Within DFT-PBEsol, the Mo vacancy on bcc Mo(321) (in a larger cell of 144 sites, ideal cut) (remark: not checked against measurements) is found to have an E_f (relative to bulk) of 0.48 eV.
the aqueous cleavage of the Si-Si bond of Si(SiH3)F2-SiH3 (a cluster model of silicon) by HF with H3O⁺ (3 further explicit waters, etchant at 1 mol/L, its parts already together, associative path) was studied in r2SCAN-D4/SMD//B3LYP-D4 (remark: this method missed its lab check; the change with temperature is unreliable), where its base-10 logarithm of the per-bond Eyring rate in s⁻¹ at 80 °C and a pre-associated etchant concentration of 1 mol L⁻¹ equals -4.5.
electron-impact cracking of SiCl3(O2CH) gas to SiCl3⁺ + O2CH + 2e⁻ was studied in B2GP-PLYP-D3(BJ)//ωB97X-D3(BJ) (remark: not checked against measurements), where its thermodynamic threshold energy at 0 K equals 12.98 eV.
Within scalar-relativistic r2SCAN, the isolated neutral Ti–Ir diatomic system (lowest electronic state found, classical scattering by the repulsive part of the potential, Ir striking Ti at rest, by laboratory energy) (remark: not checked against measurements) is found to have a nuclear stopping cross-section Sn(E) at E = 502 eV of 633 eV Å², a nuclear stopping cross-section Sn(E) at E = 1505 eV of 1260 eV Å², a nuclear stopping cross-section Sn(E) at E = 5016 eV of 2440 eV Å² and a nuclear stopping cross-section Sn(E) at E = 15047 eV of 3960 eV Å².
Within HSE06 (relaxed in HSE06), N_O in amorphous In-Ga-Zn-O (In:Ga:Zn = 3:1:1) (at an O site originally bonded to Zn at 1.96 Å, Zn at 2.06 Å, In at 2.08 Å, Zn at 2.14 Å) (remark: a learned potential made the glass; not checked against measurements, and a related check on crystals missed; the RPA puts such levels lower in energy; one site in one model) is found to have a charge-state transition level (+1/-1) under the CBM of 0.33 eV.
Within rev-vdW-DF2, an ordered monolayer of the thiol C11H25NS (R-SH → RS* + H*, R = 11-aminoundecyl, H* on a surface anion) on clean Cu2O(111) surface (3.23 molecules per nm², 1 per cell) (remark: not checked against measurements; a non-stoichiometric surface may be more stable; includes a rearrangement of the surface) is found to have an energy change per molecule on reaction of the gas with the uncoated surface (negative if energy is released) of -2.59 eV and a SAM formation energy per area vs the unfunctionalized surface and gas-phase precursor (favorable when negative) of -8.4 eV/nm².
Within DFT (LDA), AbA-BcB-AbA-stacked 3-layer MoS2 (sites lettered from the bottom, anions in capitals, in an applied vertical field D/ε0, positive upward, atoms held fixed, steps are vacuum above minus below, without the applied field's own drop) (remark: not checked against measurements) is found to have an electrostatic potential difference at 2 V/nm (above minus below, excluding the applied field's own drop) of 3119.9 mV.
the isolated neutral K–Cd diatomic system (lowest electronic state found) was studied in scalar-relativistic r2SCAN, where its energy difference ΔE between the second-lowest and lowest electronic configurations found at a separation of 3 Å equals 0.51 eV, its energy difference ΔE between the second-lowest and lowest electronic configurations found at a separation of 3.25 Å equals 0.68 eV and its energy difference ΔE between the second-lowest and lowest electronic configurations found at a separation of 3.5 Å equals 0.82 eV.
An O atom (neighbours Ga at 1.83 Å (which has 4 O), Ga at 1.84 Å (4 O), In at 2.25 Å (6 O); 2.84 Å from the defect) at interstitial H (charge -1; as H on metal; nearest metals In at 1.7 Å, Zn at 2.5 Å, Ga at 2.7 Å, Ga at 2.7 Å and Ga at 3.6 Å) in amorphous phase of InGaZnO4 (3 K/ps quench) was studied in HSE06 on r2SCAN geometries (remark: such values missed their lab check; a learned potential made the glass; usually not the lowest form at this charge; includes a lasting rearrangement of the glass), where its electric quadrupole coupling constant C_Q of the O-17 nucleus equals 5.26 MHz and its asymmetry parameter η of the electric field gradient tensor equals 0.50.
the gas-phase dissociative ionization e⁻ + P(vinyl)2 → P(vinyl) + C2H3⁺ + 2 e⁻ was studied in ωB97M-V//ωB97X-D3(BJ) (remark: not checked against measurements), where its thermodynamic threshold energy at 0 K equals 11.63 eV.
Within PBEsol on HSE06 geometries, a V_Zr center in zirconium(IV) silicate (I4_1/amd) (charge +1, spin 1/2, about C1 symmetry, nucleus: Zr with 8 O at 2.09 to 2.30 Å, 4.21 Å from the atom with the most spin) (remark: the state is in doubt) is found to have a quadrupole interaction constant eQV_zz/h for zirconium-91 of -26.4 MHz and a Voronoi spin population of the atom of 0.000 electrons.
The reaction MoCl5 → MoCl4* + Cl* at a full inhibitor layer of acetic acid (bound by AcOH + OH* → C2H3O2* + H2O; 4.5 per nm²) on hydroxylated m-ZrO2(-111) with 4.5 bridging OH/nm² (1.33 nm² cell, gas at 10 Pa) was studied in transition-state theory on r2SCAN+rVV10 (remark: not checked against measurements; a higher saddle may lie on the way; a surface atom is drawn up, over an unknown barrier; an unconfirmed saddle; other bonds change too; the product can fall back, so it assumes a further step that takes 1 s; with estimated vibrations), where its log10 of the net rate per site in s⁻¹ at 250 °C, ignoring competing reactions equals -5.2, its log10 of the net rate per site in s⁻¹ at 400 °C, ignoring competing reactions equals -4.6 and its log10 of the net rate per site in s⁻¹ at 550 °C, ignoring competing reactions equals -5.1.
H2O adsorbed on a full inhibitor layer of methanesulfonic acid (bound by MeSO3H + OH* → CH3SO3* + H2O; 3.4 per nm²) on amorphous SiO2 with 4.1 OH per nm² (1.45 nm² cell) was studied in transition-state theory on rev-vdW-DF2//r2SCAN+rVV10 (remark: r2SCAN+rVV10 missed its lab check on layers' densities and losses; one patch of a glass that a learned potential made; the slab has a lower form), where its Ea(molecular desorption, 250 °C) in the Arrhenius rate law equals 0.43 eV, its log10 of the molecular desorption rate constant in s⁻¹ at 150 °C equals 10.2, its log10 of the molecular desorption rate constant in s⁻¹ at 250 °C equals 11.2, its log10 of the molecular desorption rate constant in s⁻¹ at 350 °C equals 11.8 and its log10 of the molecular desorption rate constant in s⁻¹ at 450 °C equals 12.3.
An O atom (bonded to 3 In; 3.06 Å from the defect) at interstitial H (charge -1; as H on metal; nearest metals In at 1.8 Å, In at 1.9 Å, Ga at 2.8 Å, Ga at 3.0 Å and Ga at 3.7 Å) in amorphous In-Ga oxide (In:Ga = 3:1) was studied in HSE06 on r2SCAN geometries (remark: such values missed their lab check; a learned potential made the glass; usually not the lowest form at this charge), where its electric quadrupole coupling constant C_Q of the O-17 nucleus equals 5.50 MHz.
Within DFT-PBEsol, polar orthorhombic (Pca21) ZrO2 with B on 12.5% of the cation sites and compensating vacancies on 3.12% of the O sites (stress-free, one quasi-random Zr28B4O62 cell) (remark: the polar phase is strongly distorted) is found to have a ⟨ε^S⟩, static relative permittivity of 24.6, an εaa(0) at fixed strain, a being the long axis of 20.5, a clamped static relative permittivity along b of 24.6 and a static dielectric tensor component ε33 at fixed strain, with 3 along the polar axis c of 28.5.
A Cl atom (bonded to Nb) of intact adsorbed NbCl5 on clean Ru(0001) (coverage 0.99 per nm²) was studied in PBEsol ΔSCF on r2SCAN+rVV10 geometries (remark: its lab check passed, but had no case like this; a charge-transfer final state, so the main line may lie higher), where its Cl 2p3/2 core-level binding energy relative to EF (calibrated against one experimental peak) equals 197.55 eV.
Within RPBE//rev-vdW-DF2, the reaction AlH3(N(CH3)3)* → AlH2(N(CH3)3)* + H* on Al-terminated RuAl(100) precovered with 22.3 Ru per nm² (1.07 nm² cell) (remark: a bond is so stretched that an adsorbate may be little more than its pieces; the program warned about an electronic state; a pose with a barely broken bond is lower; an adsorbed state may be short-lived; it may split as it lands; the layer is metastable) is found to have an activation energy (Ea) relative to the adsorbed reactant state of 0.16 eV.
perovskite (SrTiO3)_4 containing 1 substitutional Ba at Sr positions ((001) film clamped to the lattice of SrMoO3, space group Pm, pseudocubic axes a ≤ b) was studied in DFT (LDA) (remark: not checked against measurements; for one orientation of the dopants; the cell is polar, so this may be a frozen ferroelectric's response; omits the quantum motion that keeps real SrTiO3 non-polar; includes local shifts around the defects), where its ionic dipole moment per unit volume from formal charges equals 17.8 μC/cm2.
The reaction OH* + BuCCH → C6H9* + H2O (BuCCH = 1-hexyne) on amorphous Al2O3 with 7.2×10¹⁴ OH/cm² (1.11 nm² cell, gas at 10 Pa) was studied in transition-state theory on r2SCAN+rVV10 (remark: this method missed its lab check on sticking probabilities; includes a surface proton's move; one patch of a glass that a learned potential made; the slab has a lower form), where its log10 of the net rate per site in s⁻¹ at 150 °C, ignoring competing reactions equals -13.2, its log10 of the net rate per site in s⁻¹ at 250 °C, ignoring competing reactions equals -10.3, its log10 of the net rate per site in s⁻¹ at 350 °C, ignoring competing reactions equals -8.3 and its log10 of the net rate per site in s⁻¹ at 450 °C, ignoring competing reactions equals -6.9.
A Si atom (in C3H7Cl2Si; bonded to C and 2 Cl, and to Si of the surface) of the adsorbed product of the step Si-H* + Si(nPr)Cl3 → Si-Si(nPr)Cl2* + HCl on H-terminated Si(100)-(2×1) (one H per dimer atom) (coverage 0.85 per nm²) was studied in HSE06 ΔSCF on r2SCAN+rVV10 geometries (remark: not checked against measurements; the product may have lower forms), where its core-level Si 2p3/2 binding-energy shift (relative to Si bonded to C and 3 Cl in gaseous Si(nPr)Cl3) equals -2.74 eV.
cyclopentadienyl formation on Rh(111) via cyclo[CH(O)CHCHCHCH]* → C5H5* + O* was studied in rev-vdW-DF2 (remark: this method missed its lab check), where its activation energy (Ea) relative to the adsorbed reactant state equals 0.56 eV.
*CH3CHCH3 → *CH3CCH3 + *H on the Co/Si-terminated CoSi(100) facet was studied in r2SCAN+rVV10//rev-vdW-DF2 (remark: not checked against measurements; the slab's lower magnetic state isn't used), where its reaction energy with each species adsorbed separately equals 0.24 eV.
one N atom replacing one O atom in amorphous In-Zn oxide (In:Zn atomic ratio 2:1) (at an O site originally bonded to Zn at 1.90 Å, In at 2.05 Å, In at 2.08 Å, Fermi level at the conduction band minimum, against ½N2 and ½O2) was studied in HISS (remark: a learned potential made the glass; not checked against measurements, and a related check on crystals missed; one site in one model; includes a lasting rearrangement of the glass), where its E^f (q = -1) equals 3.65 eV.
An O atom (bonded to 4 In; 2.70 Å from the defect) at an O vacancy holding two H (charge +2; as one H on metal and a hydroxyl; the missing O was bonded to 4 In; nearest metals In at 2.1 Å, In at 2.5 Å, In at 2.8 Å, In at 2.9 Å and In at 3.5 Å) in amorphous In2O3 (a-In2O3) was studied in DFT-r2SCAN (remark: such values missed their lab check; a learned potential made the glass), where its electric quadrupole coupling constant C_Q of the O-17 nucleus equals -2.41 MHz and its asymmetry parameter η of the electric field gradient tensor equals 0.70.
the gas-phase reaction BMe2(nPr) → BMe2 + nPr was studied in a collision-limit estimate on ωB97M(2)//PBE0-D3(BJ) (remark: not checked against measurements), where its upper-limit estimate of log10(k∞ / s⁻¹) at T = 200 °C equals -27.0, its upper-limit estimate of log10(k∞ / s⁻¹) at T = 300 °C equals -18.8 and its upper-limit estimate of log10(k∞ / s⁻¹) at T = 400 °C equals -13.0.
Within transition-state theory on ωB97M-V//r2SCAN+rVV10, the reaction [C6H6N]* + Hf(MeCp)2Me2 → Me* + [C6H6N]Hf(MeCp)2Me (Hf(MeCp)2Me2 = dimethylbis(methylcyclopentadienyl)hafnium) at a full inhibitor layer of aniline (bound by aniline + OH* → C6H6N* + H2O; 4.2 per nm²) on amorphous HfO2 with 6.7 OH per nm² (1.19 nm² cell, gas at 10 Pa) (remark: not checked against measurements; a higher saddle may lie on the way; crowded by its periodic images; from a constrained structure, not a true saddle; one patch of a glass that a learned potential made; with estimated vibrations) is found to have a kB T² d ln k/dT for the reaction from the adsorbed state at 250 °C of 2.09 eV and a log10[k(250 °C)/s⁻¹] for the adsorbed precursor state reacting of -8.8.
gaseous Zr(NMe2) (name: (dimethylamido)zirconium) was studied in B2GP-PLYP-D3(BJ)//ωB97X-D3(BJ) (remark: a ground state's spin is unsure), where its Eel(quartet) − Eel(doublet) equals 0.33 eV.
Pbca-phase Hf0.5Zr0.5O2:V (V on 12.5% of cation sites) with compensating cation vacancies on 3.12% of cation sites (stress-free, one quasi-random Zr14Hf13V4O64 cell) was studied in HSE06 on r2SCAN+rVV10 geometries (remark: not checked against measurements), where its total energy relative to the ferroelectric orthorhombic phase (Pca21) equals 50.1 meV per formula unit.
Within r2SCAN+rVV10, initially bare TiN(100), after adsorbing 8.4 Cl per nm² (0.71 nm² cell) (remark: from a provisional projection) is found to have an initial mean ICOHP of intact Ti–N backbonds, surface Ti later bonded to 1 added Cl of -3.52 eV and a mean ICOHP of the intact Ti–N back bonds after modification, for surface Ti bonded to 1 added Cl of -3.00 eV.
CO2 adsorbed on Ni(111) was studied in rev-vdW-DF2 (remark: this method missed its lab check on binding energies), where its harmonic ΔG_ads at 200 °C, 10 Pa equals 0.79 eV, its harmonic ΔG_ads at 300 °C, 10 Pa equals 0.97 eV and its harmonic ΔG_ads at 400 °C, 10 Pa equals 1.16 eV.
An ordered monolayer of the phosphonic acid C11H25O3P (R-PO(OH)2 → RPO3H* + ½ H2, R = undecyl) on clean Cu(100) (3.94 molecules per nm², 1 per cell) was studied in rev-vdW-DF2 (remark: not checked against measurements), where its energy change per molecule on reaction of the gas with the uncoated surface (negative if energy is released) equals -2.44 eV, its SAM formation energy per area vs the unfunctionalized surface and gas-phase precursor (favorable when negative) equals -9.6 eV/nm² and its work function Φ of the uncoated substrate equals 4.84 eV.
[Fe(C2O4)(H2O)4]+ in aqueous media (octahedral, sextet, ligand bound by 2 carboxyl O; ligand, in any protonation state: oxalate) was studied in B3LYP-D4/C-PCM with no outer waters, where its r(O–H) for the most positive H equals 0.973 Å, its zero-point energy (ZPE) equals 328.5 kJ/mol and its CN of Fe equals 6.